- SrAu2ZnSi (I-4m2): r2SCAN DOS at the Fermi level 0.33 per eV per atom
- Sc3RuAg2 (P4/mmm): r2SCAN reflectivity for light of wavelength 450 nm 39 %, reflectivity for light of wavelength 550 nm 45 %, reflectivity for light of wavelength 633 nm 50 %, reflectivity for light of wavelength 650 nm 50 %
- BaPtSeO₆ (P312): r2SCAN VB1–VB2 splitting 0.13 eV
- VMnRuAl (F-43m): r2SCAN (remark: metallic, and in good metals electrons carry most of the heat) ratio of bulk to shear moduli (K/G) 1.51, longitudinal acoustic velocity 6.35 km s⁻¹, shear sound velocity 3.76 km s⁻¹, mean sound velocity vm 4.17 km s⁻¹, T_Debye 529 K, κ_min 1.4 W/(m·K)
- CaICl (C2/m): r2SCAN+rVV10 shear modulus μ 5.9 GPa, Young's modulus 15.6 GPa, lateral contraction ratio ν 0.33, density 3.28 g/cm^3, bulk modulus (K) 14.2 GPa, universal anisotropy index A^U 12
- ScHf₂Zr₅ (I4/mmm): r2SCAN L* value 79, CIELAB a* 2, CIELAB yellow-blue coordinate b* 6, CIELAB chroma C* 6
- SrCrHO₂ (P4/mmm): r2SCAN nearest-neighbour Cr–H distance 1.77 Å, nearest-neighbour Cr–O distance 1.96 Å, nearest-neighbour Sr–O distance 2.65 Å
- TlIn₂TaCl₈ (P1̄): r2SCAN+rVV10 EFG Vzz (Ta) -12.2 ×10²¹ V/m², (Vxx − Vyy)/Vzz at the Ta site 0.53, unsigned quadrupole coupling constant (QCC) of Ta 934 MHz, highest-frequency Ta NQR line 194 MHz
- CaZrIrO₆ (P3̄1c): r2SCAN zirconium 4d occupation number per atom 1.7, centroid of the occupied Zr 4d PDOS (E_VBM = 0) -3.71 eV, iridium 5d occupation number per atom 6.0, centroid of the occupied Ir 5d PDOS (E_VBM = 0) -5.04 eV, oxygen 2p occupation number per atom 4.9, centroid of the occupied O 2p PDOS (E_VBM = 0) -2.83 eV
- NiTeSe (P3m1): r2SCAN+rVV10 nickel 3d occupation number per atom 8.7, normalized first moment of the occupied Ni 3d projected density of states about EF -2.67 eV, tellurium 5s occupation number per atom 1.9, normalized first moment of the occupied Te 5s projected density of states about EF -11.87 eV, tellurium 5p occupation number per atom 4.0, normalized first moment of the occupied Te 5p projected density of states about EF -3.81 eV
- Ca2Ni4Sn3Ge (P-4m2): r2SCAN calcium 3d density of states at the Fermi energy per eV per calcium atom 0.36, nickel 3d density of states at the Fermi energy per eV per nickel atom 0.58, tin 5s density of states at the Fermi energy per eV per tin atom 0.038, tin 5p density of states at the Fermi energy per eV per tin atom 0.46, germanium 4s density of states at the Fermi energy per eV per germanium atom 0.036, germanium 4p density of states at the Fermi energy per eV per germanium atom 0.36
- PdPt (I41/amd): r2SCAN DOS at the Fermi level 1.14 per eV per atom
- MnCoAs₂ (Pmc2₁): r2SCAN ⟨V_Bader⟩(Mn) 10.9 Å3, ⟨V_Bader⟩(Co) 10.9 Å3, ⟨V_Bader⟩(As) 18.5 Å3
- NbOsB (Pbam): r2SCAN dNN(B–B) 1.87 Å, nearest-neighbour Os–B distance 2.22 Å, nearest-neighbour Nb–B distance 2.32 Å
- Mg4Pd5Au4 (I4/m): r2SCAN mean net atomic charge of Mg from Bader analysis 1.62 e, mean net atomic charge of Pd from Bader analysis -0.68 e, mean net atomic charge of Au from Bader analysis -0.77 e
- ScPdSn₂ (I4/mmm): r2SCAN atomic volume 20.8 Å3/atom
- SrAgInF6 (P42nm): r2SCAN electron mass m* in the basal (ab) plane 0.56 m_0, electron effective mass me* along the c direction 0.53 m_0
- CuMgPtO4 (Imma): r2SCAN d ln μ/d ln V of the magnetic moment μ 0.15, bulk modulus (K) 146 GPa
- C₂₀H₁₄I₂N₄O₂ (P1̄): r2SCAN+rVV10 energy above the ground-state hull 407 meV atom⁻¹, E_coh per atom 5.04 eV/atom, density 1.99 g/cm^3, SOC-corrected formation energy 0.074 eV/atom
- Rb₂NaNbOF₅ (I4mm): r2SCAN rubidium 4p occupation number per atom 6.0, centroid of the occupied Rb 4p PDOS (E_VBM = 0) -11.97 eV, niobium 4d occupation number per atom 2.7, centroid of the occupied Nb 4d PDOS (E_VBM = 0) -4.89 eV, oxygen 2p occupation number per atom 4.8, centroid of the occupied O 2p PDOS (E_VBM = 0) -4.68 eV
- PuNiIr (Imma): r2SCAN local magnetic moment on Pu 4.85 μ_B, local magnetic moment on Ni -0.27 μ_B, local magnetic moment on Ir -0.24 μ_B
- Nb₅Rh₄Au (P4/mmm): r2SCAN electronic density of states N(EF) with SO coupling 0.82 per eV per atom
- Rb₂U₂PuTe₆ (C2/m): r2SCAN+rVV10 plutonium 5f occupation number per atom 5.3, centroid of the occupied Pu 5f PDOS (E_VBM = 0) -1.13 eV, tellurium 5s occupation number per atom 1.7, centroid of the occupied Te 5s PDOS (E_VBM = 0) -10.65 eV, tellurium 5p occupation number per atom 4.5, centroid of the occupied Te 5p PDOS (E_VBM = 0) -2.28 eV
- NbAuAl₂ (P4/mmm): r2SCAN formation energy per atom -0.46 eV/atom
- KHfS₃ (C2/c): r2SCAN+rVV10 atomic volume 25.8 Å3/atom
- Ti₈VGe₂ (C2/m): r2SCAN (remark: metallic, and in good metals electrons carry most of the heat) ratio of bulk to shear moduli (K/G) 2.38, longitudinal acoustic velocity 5.80 km s⁻¹, shear sound velocity 3.01 km s⁻¹, mean sound velocity vm 3.37 km s⁻¹, T_Debye 393 K, κ_min 1.0 W/(m·K)
- TlIn₂CrCl₆ (P2₁/c): r2SCAN+U+rVV10 formation energy per atom -1.18 eV/atom
- ScHf6Zr (Amm2): r2SCAN unsigned quadrupole coupling constant (QCC) of Zr 28.8 MHz, highest-frequency Zr NQR line 8.58 MHz
- La2O2Te (I4/mmm): r2SCAN in-plane (ab) hole effective mass 0.42 m_0, hole effective mass along the c axis 2.4 m_0
- Sc₂MgZn₃ (P3̄m1): r2SCAN EFG Vzz (Sc) -0.65 ×10²¹ V/m², (Vxx − Vyy)/Vzz at the Sc site 0.00, unsigned quadrupole coupling constant (QCC) of Sc 3.47 MHz, highest-frequency Sc NQR line 0.744 MHz, EFG Vzz (Mg) 0.62 ×10²¹ V/m², (Vxx − Vyy)/Vzz at the Mg site 0.00
- Zr₆MnBi₂ (P6̄2m): r2SCAN (remark: metallic, and in good metals electrons carry most of the heat) ratio of bulk to shear moduli (K/G) 1.93, longitudinal acoustic velocity 4.50 km s⁻¹, shear sound velocity 2.49 km s⁻¹, mean sound velocity vm 2.77 km s⁻¹, T_Debye 292 K, κ_min 0.66 W/(m·K)
- Ca₂CuBe₂P₃ (P6₃/mmc): r2SCAN EFG Vzz (Ca) -0.83 ×10²¹ V/m², (Vxx − Vyy)/Vzz at the Ca site 0.00, unsigned quadrupole coupling constant (QCC) of Ca 0.820 MHz, highest-frequency Ca NQR line 0.176 MHz, EFG Vzz (Cu) 13.8 ×10²¹ V/m², (Vxx − Vyy)/Vzz at the Cu site 0.00